{"compound": "beta-Si3N4", "space_group": "P63/m", "system": "Mg on Si's site next to interstitial H, charge -1, atom: N with 1 H at 1.05 Å, 2 Si at 1.74 Å and 1 Mg at 2.03 Å, 1.0 Å from the defect", "method": "DFT (r2SCAN)", "ground-state partial charge on nitrogen from Bader analysis [e]": -2.08, "Bader charge difference Δq of N (defective minus pristine crystal) [e]": 0.23}
{"compound": "OH-terminated amorphous SiO2 (4.1 OH nm⁻²)", "system": "N atom (in a molecule with no bond to the surface; bonded to 2 C; accepting an H bond from O) of intact adsorbed imidazole, coverage = 0.69/nm2", "method": "r2SCAN on r2SCAN+rVV10 geometries", "remark": "one small patch, and a learned potential made the glass; the surface is metastable, as it has a lower form", "Bader effective charge of nitrogen in the ground state [e]": -1.31, "q_Bader(N) with the core hole (hole charge included) [e]": -1.16, "core-hole-induced increase in the adsorbate's Bader electron count (overestimates CT)": 0.11}